According to PET-OMat-S+D3(BJ) (machine-learned potential), NaSnAs [P63mc] has an elastic constant C44 of 14.58 GPa and a Poisson's ratio (Hill average) of 0.236.
According to PET-OMAD-S (machine-learned potential), Ga4BP4Sb [R3m, no. 160] has an elastic constant C44 of 37.22 GPa, a Poisson's ratio (Hill average) of 0.291, a Vickers hardness (empirical estimate) of 5.769 GPa, a longitudinal speed of sound in a polycrystal of 5.361 km/s, a transverse speed of sound in a polycrystal of 2.908 km/s and an elastic Debye temperature of 357.8 K.
According to PET-OMAD-S (machine-learned potential), BaGa3In [I4mm, no. 107] has an elastic constant C44 of 10.65 GPa, a Poisson's ratio (Hill average) of 0.363, a longitudinal speed of sound in a polycrystal of 3.159 km/s, a transverse speed of sound in a polycrystal of 1.466 km/s and an elastic Debye temperature of 170.8 K.
According to GGA-PBEsol, Cu2TlAlSe4 [I-4, no. 82] has an elastic constant C44 of 32.30 GPa, a Poisson's ratio (Hill average) of 0.338, a longitudinal speed of sound in a polycrystal of 3.949 km/s, a transverse speed of sound in a polycrystal of 1.953 km/s and an elastic Debye temperature of 229.1 K.
At the Stillinger-Weber (force field) level, HgCd2S2Te [P3m1, no. 156] shows an elastic constant C44 of 24.17 GPa, a Poisson's ratio (Hill average) of 0.294, a longitudinal speed of sound in a polycrystal of 3.762 km/s, a transverse speed of sound in a polycrystal of 2.031 km/s and an elastic Debye temperature of 223.5 K.
According to GGA-PBEsol, Ag2HgSnS4 [I-42m, no. 121] has an elastic constant C44 of 22.17 GPa, a Poisson's ratio (Hill average) of 0.386, a longitudinal speed of sound in a polycrystal of 3.783 km/s, a transverse speed of sound in a polycrystal of 1.633 km/s and an elastic Debye temperature of 190.6 K.
According to GGA-PBEsol, TiV2Ir [F-43m, no. 216] has an elastic constant C44 of 74.22 GPa, a Drude plasma energy (mean over directions) of 5.018 eV, a resistivity times mean free path, ρλ (mean over directions) of 10.07 10⁻¹⁶ Ω m², a Poisson's ratio (Hill average) of 0.331, a longitudinal speed of sound in a polycrystal of 5.790 km/s and a transverse speed of sound in a polycrystal of 2.913 km/s.
According to MACE-MPA-0 (machine-learned potential), Ba6MgZnSe8 [R32] has an elastic constant C44 of 16.64 GPa, a Poisson's ratio (Hill average) of 0.268, a longitudinal speed of sound in a polycrystal of 3.576 km/s, a transverse speed of sound in a polycrystal of 2.013 km/s and an elastic Debye temperature of 206.3 K.
According to PET-OMAD-S (machine-learned potential), Cu2ZnBr4 [P-42m, no. 111] has an elastic constant C44 of 18.58 GPa, a Poisson's ratio (Hill average) of 0.314, a longitudinal speed of sound in a polycrystal of 2.947 km/s, a transverse speed of sound in a polycrystal of 1.536 km/s and an elastic Debye temperature of 176.6 K.
According to MACE-MPA-0 (machine-learned potential), PtCuGa [P63/mmc] has an elastic constant C44 of 21.45 GPa, a Poisson's ratio (Hill average) of 0.386, a longitudinal speed of sound in a polycrystal of 4.174 km/s, a transverse speed of sound in a polycrystal of 1.796 km/s and an elastic Debye temperature of 250.6 K.
At the PET-MAD-S 1.6 (machine-learned potential) level, ordered Sn0.5Ge2.5Pb [R3m, no. 160] shows an elastic constant C44 of 18.79 GPa, a Poisson's ratio (Hill average) of 0.364, a longitudinal speed of sound in a polycrystal of 3.016 km/s, a transverse speed of sound in a polycrystal of 1.396 km/s and an elastic Debye temperature of 152.7 K.
At the GFN1-xTB (tight binding) level, TaTi3C2N2 [P4/mmm, no. 123] shows an elastic constant C44 of 136.9 GPa, a Poisson's ratio (Hill average) of 0.252, a longitudinal speed of sound in a polycrystal of 7.417 km/s, a transverse speed of sound in a polycrystal of 4.271 km/s and an elastic Debye temperature of 681.4 K.
At the PET-OMAD-S (machine-learned potential) level, RbTlGe2Cl6 [R3] shows an elastic constant C44 of 7.47 GPa, a Poisson's ratio (Hill average) of 0.328, a longitudinal speed of sound in a polycrystal of 2.044 km/s, a transverse speed of sound in a polycrystal of 1.035 km/s and an elastic Debye temperature of 112.8 K.
According to PET-OMat-S (machine-learned potential), Hf4InSnN2 [P-6m2, no. 187] has an elastic constant C44 of 88.18 GPa, a Poisson's ratio (Hill average) of 0.282, a longitudinal speed of sound in a polycrystal of 4.493 km/s, a transverse speed of sound in a polycrystal of 2.475 km/s and an elastic Debye temperature of 320.1 K.
At the PET-MAD-S 1.6 (machine-learned potential) level, Li3BiS4 [I-42m, no. 121] shows an elastic constant C44 of 20.33 GPa, a Poisson's ratio (Hill average) of 0.312, a longitudinal speed of sound in a polycrystal of 3.806 km/s, a transverse speed of sound in a polycrystal of 1.990 km/s and an elastic Debye temperature of 234.8 K.
According to SevenNet-0 (machine-learned potential), Sc3Zn2Sn [P4/mmm, no. 123] has an elastic constant C44 of 16.82 GPa, a Poisson's ratio (Hill average) of 0.419, a longitudinal speed of sound in a polycrystal of 4.171 km/s, a transverse speed of sound in a polycrystal of 1.553 km/s and an elastic Debye temperature of 192.9 K.
According to PET-OMat-S (machine-learned potential), Nb2RhNiCu2Al2 [P-4m2, no. 115] has an elastic constant C44 of 70.57 GPa, a Poisson's ratio (Hill average) of 0.388, a longitudinal speed of sound in a polycrystal of 5.438 km/s, a transverse speed of sound in a polycrystal of 2.329 km/s and an elastic Debye temperature of 322.7 K.
According to PET-OMat-S (machine-learned potential), LaAg5 [P6/mmm, no. 191] has an elastic constant C44 of 17.82 GPa, a Poisson's ratio (Hill average) of 0.363, a longitudinal speed of sound in a polycrystal of 3.335 km/s, a transverse speed of sound in a polycrystal of 1.547 km/s and an elastic Debye temperature of 185.7 K.
According to SevenNet-0 (machine-learned potential), SrCuIn2Sn [I4mm, no. 107] has an elastic constant C44 of 4.61 GPa, a Poisson's ratio (Hill average) of 0.415, a longitudinal speed of sound in a polycrystal of 2.841 km/s, a transverse speed of sound in a polycrystal of 1.082 km/s and an elastic Debye temperature of 123.6 K.
At the PET-OMat-S (machine-learned potential) level, CdCN2 [I-42d, no. 122] shows an elastic constant C44 of 6.16 GPa, a Poisson's ratio (Hill average) of 0.420, a longitudinal speed of sound in a polycrystal of 3.984 km/s, a transverse speed of sound in a polycrystal of 1.476 km/s and an elastic Debye temperature of 192.3 K.
According to SevenNet-0 (machine-learned potential), Pt2AgB [P-3m1, no. 164] has an elastic constant C44 of 33.03 GPa, a Poisson's ratio (Hill average) of 0.429, a longitudinal speed of sound in a polycrystal of 2.924 km/s, a transverse speed of sound in a polycrystal of 1.028 km/s and an elastic Debye temperature of 140.8 K.
According to PET-MAD-S 1.6 (machine-learned potential), YGaN2 [P-4m2, no. 115] has an elastic constant C44 of 48.20 GPa, a Poisson's ratio (Hill average) of 0.361, a longitudinal speed of sound in a polycrystal of 6.083 km/s, a transverse speed of sound in a polycrystal of 2.835 km/s and an elastic Debye temperature of 389.2 K.
At the Stillinger-Weber (force field) level, Hg2Zn4S5Se [R3m, no. 160] shows an elastic constant C44 of 23.80 GPa, a Poisson's ratio (Hill average) of 0.348, a longitudinal speed of sound in a polycrystal of 4.615 km/s, a transverse speed of sound in a polycrystal of 2.229 km/s and an elastic Debye temperature of 266.3 K.
According to PET-MAD-S 1.6 (machine-learned potential), LiCuHgSiS4 [I-4] has an elastic constant C44 of 32.33 GPa, a Poisson's ratio (Hill average) of 0.314, a longitudinal speed of sound in a polycrystal of 4.481 km/s, a transverse speed of sound in a polycrystal of 2.336 km/s and an elastic Debye temperature of 287.3 K.